When the reaction Mo(CO)6 → Mo(CO)5* + CO* at a full inhibitor layer of thiophene (bound by thiophene → C4H3S* + ½ H2; 3.9 per nm²) on clean TiN(100) surface (lateral cell area: 1.78 nm²) is calculated with r²SCAN+rVV10 (remark: not checked against measurements; from a constrained structure, not a true saddle; its electronic state is in doubt; the inhibitors move aside, over an unknown barrier), the E_TS − E_IS, with the adsorbed state as initial state (IS) is 2.66 eV. We ran HSE06-D3(BJ)//r²SCAN+rVV10 on the reaction Si-H* + RuCp2 → Si-Ru(C5H5)* + CpH (RuCp2 = bis(cyclopentadienyl)ruthenium) on β-Si3N4(0001) with 6.0 Si-H/nm² and 6.0 NH/nm² (lateral cell area: 1.50 nm²) (remark: r2SCAN+rVV10 missed its lab check on barriers; a lower path may exist) and found that its E_TS − E_IS, with the adsorbed state as initial state (IS) is 2.76 eV and its energy of the transition state with respect to the separated reactants is 1.99 eV. When the reaction Co(C5H5)* + H2 → CoH(C5H5)* + H* (with that H on an atom that held the fragment) on amorphous SiO2 with 4.1 OH per nm², carrying the product of O-H* + CoCp2 → O-Co(C5H5)* + CpH (1.45 nm² cell) is calculated with rev-vdW-DF2//r²SCAN+rVV10 (remark: not checked against measurements; a spin crossing wasn't calculated; an unconfirmed saddle; one patch of a glass that a learned potential made; the precursor's own reaction is doubtful; the slab has a lower form), the E_TS − E_IS, with the adsorbed state as initial state (IS) is 1.02 eV and the energy of the transition state with respect to the separated reactants is 0.14 eV. When the reaction Ru(chd)(CO)3 → Ru(chd)(CO)2* + CO (Ru(chd)(CO)3 = tricarbonyl(1,3-cyclohexadiene)ruthenium) on disordered RuO2 layer on Ru(0001), with 3.8 OH per nm² (a model of ruthenium's native oxide) (1.57 nm² cell) is calculated with rev-vdW-DF2//r²SCAN+rVV10 (remark: r2SCAN+rVV10 missed its lab check on barriers; a lower, reacted state exists; a structure isn't fully relaxed; its electronic state is in doubt; one patch of a glass that a learned potential made; other bonds change too), the E_TS − E_IS, with the adsorbed state as initial state (IS) is 0.87 eV. When the reaction Ge2H6 → GeH2(GeH3)* + H* on a-HfO2 slab with 6.7 surface OH per nm² (lateral cell area: 1.19 nm²) is calculated with ωB97M-V//r²SCAN+rVV10 (remark: r2SCAN+rVV10 missed its lab check on barriers; one patch of a glass that a learned potential made; other bonds change too), the E_TS − E_IS, with the adsorbed state as initial state (IS) is 1.53 eV and the energy of the transition state with respect to the separated reactants is 0.85 eV. When the reaction C6H15O3Si* + H2O → Si(nPr)(OMe)3 + OH* at a full inhibitor layer of trimethoxy(propyl)silane (bound by Si(nPr)(OMe)3 → SiC6H15O3* + ½ H2; 1.8 per nm²) on clean Pt(111) (lateral cell area: 1.67 nm²) is calculated with RPBE//r²SCAN+rVV10 (remark: r2SCAN+rVV10 missed its lab check on layers' densities and losses), the E_TS − E_IS, with the adsorbed state as initial state (IS) is 1.69 eV, the energy of the transition state with respect to the separated reactants is 1.91 eV, the reaction energy before product desorption, relative to the separated reactants is 0.53 eV, the E(separated products) − E(separated reactants) is -0.51 eV and the energy of desorption of the volatile product is -1.04 eV. We ran HSE06-D3(BJ)//r²SCAN+rVV10 on the reaction Ge-H* + MoCl5 → Ge-MoCl4* + HCl on Si0.5Ge0.5(100) with Si-OH and Ge-H on every dimer, zigzagging between the two sides of the row (lateral cell area: 1.22 nm²) (remark: r2SCAN+rVV10 missed its lab check on barriers; a higher saddle may lie on the way; an unconfirmed saddle; its electronic state is in doubt; one random arrangement of the alloy) and found that its E_TS − E_IS, with the adsorbed state as initial state (IS) is 0.77 eV. We ran optB88-vdW//r²SCAN+rVV10 on the reaction MoH(C5H5)2* + H2 → MoH2(C5H5)* + CpH on Cu2O(100) with 5.6 bridging OH per nm² (a model of copper's native oxide), carrying the product of MoCp2H2 → MoH(C5H5)2* + H* (1.43 nm² cell) (remark: not checked against measurements) and found that its E_TS − E_IS, with the adsorbed state as initial state (IS) is 2.04 eV, its energy of the transition state with respect to the separated reactants is 1.93 eV, its reaction energy before product desorption, relative to the separated reactants is 0.53 eV, its E(separated products) − E(separated reactants) is 1.59 eV and its energy of desorption of the volatile product is 1.06 eV. We ran rev-vdW-DF2//r²SCAN+rVV10 on the reaction Si-H* + NiCp2 → Si-Ni(C5H5)* + CpH (NiCp2 = bis(cyclopentadienyl)nickel) on Si(100)-(2×1), with one H on each dimer atom (1.18 nm² cell) (remark: r2SCAN+rVV10 missed its lab check on barriers; a spin crossing wasn't calculated; its electronic state is in doubt) and found that its E_TS − E_IS, with the adsorbed state as initial state (IS) is 0.71 eV and its energy of the transition state with respect to the separated reactants is 0.23 eV. We ran rev-vdW-DF2//r²SCAN+rVV10 on the reaction MoO2(acac)2 → MoO(acac)2* + O* (MoO2(acac)2 = bis(acetylacetonato)dioxomolybdenum) on bare Cu(111) (1.48 nm² cell) (remark: r2SCAN+rVV10 missed its lab check on barriers; the path was followed in a higher electronic state) and found that its E_TS − E_IS, with the adsorbed state as initial state (IS) is 1.51 eV and its energy of the transition state with respect to the separated reactants is 0.14 eV. We ran optB88-vdW//r²SCAN+rVV10 on the reaction Ru(EtCp)2 → Ru(EtCp)* + EtCp* (Ru(EtCp)2 = bis(ethylcyclopentadienyl)ruthenium) on Co(0001), with a full layer of H in fcc hollows (0.84 nm² cell) (remark: r2SCAN+rVV10 missed its lab check on barriers; a higher saddle may lie on the way; an unconfirmed saddle; crowded by its periodic images) and found that its E_TS − E_IS, with the adsorbed state as initial state (IS) is 2.17 eV. We ran HSE06-D3(BJ)//r²SCAN+rVV10 on the reaction MoO2Br* + H2 → MoHOBr(OH)* on non-crystalline Ta2O5 with 4.7 OH nm⁻², on which O-H* + MoO2Br2 → O-MoO2Br* + HBr has taken place (lateral cell area: 1.27 nm²) (remark: not checked against measurements; one patch of a glass that a learned potential made; the precursor's own reaction is doubtful; the reference surface relaxed to a lower form; the slab has a lower form) and found that its E_TS − E_IS, with the adsorbed state as initial state (IS) is 1.59 eV, its energy of the transition state with respect to the separated reactants is 1.46 eV and its reaction energy before product desorption, relative to the separated reactants is 0.35 eV.